When Bi4B6O15 [C2/c] is calculated with r2SCAN, the formation energy is -2.12 eV/atom.

When Cs3SbO [P-4m2] is calculated with r²SCAN+rVV10, the density ρ is 4.56 g/cm³, the ΔE vs. competing phases is 84 meV per atom and the cohesion energy is 2.62 eV/atom.

When La2Te2O7 [Fd-3m] is calculated with r²SCAN+rVV10, the cell volume per atom is 15.1 Å3/atom.

We ran r²SCAN+U+rVV10 on Co2ReO4(OH)3 [P-3] and found that its shear elastic modulus is 15 GPa and its tensile modulus is 38 GPa.

We ran r2SCAN on Mg4Ag3Tl [P4/mmm] and found that its shear elastic modulus is 21 GPa and its tensile modulus is 55 GPa.

We ran r²SCAN+rVV10 on BaCdHfTe4 [Ama2] and found that its density ρ is 5.95 g/cm³, its ΔE vs. competing phases is 101 meV per atom and its cohesion energy is 3.97 eV/atom.

When TaRh [Pmma] is calculated with r2SCAN, the density ρ is 15.01 g/cm³, the ΔE vs. competing phases is 54 meV per atom, the cohesion energy is 7.13 eV/atom and the DOS at E_F is 0.79 per eV per atom.

We ran r²SCAN+D4 on Li2ThN2 [P-3m1] and found that its formation energy is -1.25 eV/atom.